Calculated properties

## Ba4As2Se (Fd-3m)
r2SCAN+SOC results
magnitude of the valence-band spin splitting: 0.00 meV
valence-band spin-splitting coefficient α: 0.00 eV Å
spin-splitting energy ΔE (CB): 0.00 meV
CB spin-splitting coefficient α: 0.00 eV Å

## Cu₃LiO₂ (Ibam, #72)
r2SCAN+SOC results
magnitude of the valence-band spin splitting: 0.00 meV
valence-band spin-splitting coefficient α: 0.00 eV Å
spin-splitting energy ΔE (CB): 0.00 meV
CB spin-splitting coefficient α: 0.00 eV Å

## InBa₂O₃F (P4/nmm, #129)
r2SCAN+SOC results
magnitude of the valence-band spin splitting: 0.00 meV
valence-band spin-splitting coefficient α: 0.00 eV Å
spin-splitting energy ΔE (CB): 0.00 meV
CB spin-splitting coefficient α: 0.00 eV Å

## NaSi₂O₄(OH)·H₂O (Fdd2, #43)
r2SCAN+SOC results
magnitude of the valence-band spin splitting: 0.00 meV
spin-splitting energy ΔE (CB): 0.00 meV